First-principles data

MACE-MPA-0 (machine-learned potential) run on V₄CrMn (space group P4/mmm) finished: atomic volume = 13 A^3/atom
DFT-PBEsol run on ScBiSe (space group P4/nmm), neutral O interstitial, 24-atom cell, from the pure elements finished: formation energy E_f = -3.7 eV